{"formula": "amorphous Si2N2O slab bearing NH2 (1.7 nm⁻²), OH (3.4 nm⁻²) and NH (3.4 nm⁻²)", "case": "MoO2Cl2 adsorbed on a full inhibitor layer of (dimethylamino)trimethylsilane (bound by SiMe3(NMe2) + H* → SiC3H9* + C2H7N; 2.5 per nm²), 1.18 nm² periodic slab model", "xc": "r2SCAN+rVV10", "remark": "one patch of a glass that a learned potential made; the slab has a lower form", "nearest-neighbor distance from the molecule's O to surface H [Å]": 2.20, "vertical position of the precursor's Mo atom relative to the topmost non-hydrogen atom of the unperturbed layer, positive above [Å]": 1.3, "net Bader charge of the adsorbed molecule [e]": -0.02}
{"formula": "lithium interstitial in amorphous SiOCN with 11% hydrogen", "case": "charge state 0, averaged over cells", "xc": "r2SCAN+rVV10 on r2SCAN geometries", "remark": "not checked against measurements; the glass is a bond-switching model; charge or spin leaves the guest in some cells", "migration barrier over 10 Å from the lowest-energy site [eV]": 1.34}
{"formula": "loss of one H atom from adsorbed BH3 to the Ru(10-15) surface, leaving BH2* and H*", "xc": "rev-vdW-DF2", "B–H distance in the transition state, breaking bond [Å]": 1.84, "imaginary frequency of the transition state (magnitude, rigid slab) [cm^-1]": 399, "net Bader charge of the adsorbate at the transition state [e]": -0.38, "ΔZPE‡ (forward) [eV]": -0.05}
{"formula": "gas-phase reaction Mo(CO)5(OH2) → Mo(CO)5 + H2O", "xc": "a collision-limit estimate on CCSD(T)//PBE0-D3(BJ)", "remark": "not checked against measurements", "upper-limit estimate of log10(k∞ / s⁻¹) at T = 200 °C": 7.8, "upper-limit estimate of log10(k∞ / s⁻¹) at T = 300 °C": 9.2, "upper-limit estimate of log10(k∞ / s⁻¹) at T = 400 °C": 10.2}
{"formula": "an isolated pair of neutral Si and Te atoms", "case": "lowest electronic state found", "xc": "scalar-relativistic r2SCAN", "highest occupied molecular orbital energy at a separation of 1.2 Å [eV]": -3.87, "highest occupied molecular orbital energy at a separation of 1.3 Å [eV]": -4.25, "highest occupied molecular orbital energy at a separation of 1.4 Å [eV]": -4.65, "highest occupied molecular orbital energy at a separation of 1.5 Å [eV]": -5.03, "highest occupied molecular orbital energy at a separation of 1.6 Å [eV]": -5.37, "highest occupied molecular orbital energy at a separation of 1.8 Å [eV]": -5.91}
{"formula": "polar o-phase (Pca21) ZrO2 (101) film with 6 layers of metal ions and vacuum on both sides", "case": "Ps along c, 1 × (OH⁻ on the + face, H⁺ on the − face) adsorbed per cell of area 37 Å²", "xc": "r2SCAN+rVV10", "remark": "not checked against measurements", "ECN of cation layer 1 from the P+ surface": 5.2, "ECN of cation layer 2 from the P+ surface": 6.7, "ECN of cation layer 3 from the P+ surface": 6.8, "ECN of cation layer 4 from the P+ surface": 6.7, "ECN of cation layer 5 from the P+ surface": 6.4, "ECN of cation layer 6 from the P+ surface": 5.0}
{"formula": "the aqueous cleavage of the Si-Cl bond of Si(SiH3)3-Cl (a cluster model of silicon after a halogen's etch) by F⁻", "case": "1 further explicit water, etchant at 1 mol/L, associative path", "xc": "DLPNO-CCSD(T)/CBS//B3LYP-D4 plus ωB97M-V/SMD solvation", "remark": "this method missed its lab check; rough, as its top isn't a saddle; with so few waters the separated reactants lie too high, so the etchant seems too reactive", "activation free energy at 25 °C (largest rise from the reactants or any earlier minimum) [kJ mol⁻¹]": 38.0, "log10 of the reaction rate per bond in 1/s from the Eyring equation at 25 °C with 1 M etchant": 6.1}
{"formula": "amorphous indium gallium zinc oxide with an atomic ratio of In:Ga:Zn = 2:2:1", "case": "Zn atom (bonded to 4 O; 2.92 Å from the defect) at interstitial H (charge -1; as a hydroxyl; nearest metals Zn at 2.5 Å, In at 2.6 Å, In at 2.6 Å, Zn at 2.9 Å and Ga at 3.0 Å)", "xc": "HSE06 on r2SCAN geometries", "remark": "such values missed their lab check; a learned potential made the glass; metals trap two of the electrons, and in HSE06 such forms are almost never as stable as charge +1; includes a lasting rearrangement of the glass", "⁶⁷Zn quadrupole coupling constant (C_Q) [MHz]": 7.1}
{"formula": "Li2PtSb", "sg": "No. 216", "case": "relaxed using the r2SCAN functional", "xc": "LAK + Boltzmann transport with a constant mean free path", "remark": "not checked against measurements", "transverse orbital magnetoresistance ratio averaged over three axes for field times mean free path of 100 T nm [%]": 0.55, "transverse orbital magnetoresistance ratio averaged over three axes for field times mean free path of 1000 T nm [%]": 18, "longitudinal orbital magnetoresistance Δρ/ρ at Bℓ = 100 T nm, averaged over three axes [%]": 0.55, "longitudinal orbital magnetoresistance Δρ/ρ at Bℓ = 1000 T nm, averaged over three axes [%]": 16}
{"formula": "loss of one Br atom from adsorbed SiBr(CH3)3 to the Mo(110) surface, leaving Si(CH3)3* and Br*", "xc": "harmonic transition-state theory on RPBE//rev-vdW-DF2", "log10 of the backward rate constant in site⁻¹ s⁻¹ at 300 °C and unit coverages": -0.9, "log10 of the reactive sticking probability at 300 °C": -9.1}
{"formula": "amorphous carbon hydrogenated to 36 at.% H (model composition C96H54)", "case": "one N2 molecule, at the bottleneck of one cell, 26-membered C ring, centered 1.4 Å from the nearest atom of the unperturbed glass, shortest contact N–H 1.69 Å", "xc": "r2SCAN+rVV10", "remark": "not checked against measurements; the glass is a bond-switching model; for the intact gas, which may also react with the glass", "energy barrier for permeation from the gas phase to the highest saddle point on the most favourable path through the glass [eV]": 2.26, "activation energy for diffusion, from the most stable site to the top of the easiest path through the glass [eV]": 2.56, "zero-point contribution to the permeation barrier [eV]": 0.07}
{"formula": "amorphous indium gallium zinc oxide with an atomic ratio of In:Ga:Zn = 1:2:1", "case": "In atom (neighbours O at 2.04, 2.11, 2.15, 2.15 and 2.17 Å; nearest metal Zn at 3.12 Å; 2.61 Å from the defect) at an O vacancy (charge +1; the missing O was bonded to 3 In and 1 Ga; nearest metals In at 2.4 Å, In at 2.4 Å, In at 2.6 Å, Ga at 2.9 Å and Zn at 3.1 Å)", "xc": "DFT-r2SCAN", "remark": "not checked against measurements; a learned potential made the glass; it may ionize in a larger cell; this method's Ga and In couplings were 30 to 70% too small in two measured radicals; the isotropic part lacks core polarization; this form is never the stable one in HSE06", "¹¹⁵In isotropic hyperfine coupling constant [MHz]": 117, "principal ¹¹⁵In hyperfine coupling constant of least magnitude [MHz]": 115, "¹¹⁵In hyperfine coupling tensor principal component (intermediate in magnitude) [MHz]": 117, "¹¹⁵In hyperfine coupling tensor principal component (largest in magnitude) [MHz]": 118}
{"formula": "vapor-phase ligand metathesis of Ga(CH3)3 with BCl3 giving Ga(CH3)2Cl and BCl2CH3", "xc": "ωB97X-D3(BJ)", "interatomic distance R(Ga-Cl) of the newly created bond in the first product [Å]": 2.17, "Mayer bond order between the newly bonded Ga and Cl atoms in the first product": 1.04, "q_Ga (Hirshfeld, product 1) [e]": 0.53, "d(B–C) of the new bond in the second product [Å]": 1.56, "Mayer bond order of the new B-C bond in the second product": 1.21, "Hirshfeld atomic charge of B in the second reaction product [e]": 0.18}
{"formula": "loss of one H atom from adsorbed CH3CH(CH)OH to the Co(0001) surface, leaving CH3CH(C)OH* and H*", "xc": "harmonic transition-state theory on optB88-vdW//rev-vdW-DF2", "remark": "the same calculation in rev-vdW-DF2 missed its lab check on barriers", "log10 of the forward rate coefficient in s⁻¹ at 200 °C": 11.6, "log10 of the forward rate coefficient in s⁻¹ at 300 °C": 12.0, "log10 of the forward rate coefficient in s⁻¹ at 400 °C": 12.2, "log10 of the backward rate constant in site⁻¹ s⁻¹ at 300 °C and unit coverages": 7.7}
{"formula": "substitutional Mn on the W site next to Se vacancy in freestanding 2H-WSe2 monolayer", "xc": "rev-vdW-DF2", "most stable charge state for EF at midgap [e]": 0.00}
{"formula": "chlorine-terminated silicon (111) surface with one Cl on each topmost atom", "case": "recoil ejection of SiCl from the surface, kick 25° from the outward normal at a random open azimuth to the group SiCl as a whole, which has 3 Si-Si bonds to the surface and whose Si lies 2.06 Å below the highest atom, 1.15 nm² cell at 0 K, one trajectory after a recoil of 9.819 eV", "xc": "r2SCAN molecular dynamics", "out-of-plane translational kinetic energy of the SiCl group at time 115.02 fs [eV]": 1.29, "out-of-plane translational kinetic energy of the SiCl group at time 142.56 fs [eV]": 0.82, "out-of-plane translational kinetic energy of the SiCl group at time 176.41 fs [eV]": 0.59, "out-of-plane translational kinetic energy of the SiCl group at time 214.72 fs [eV]": 0.58}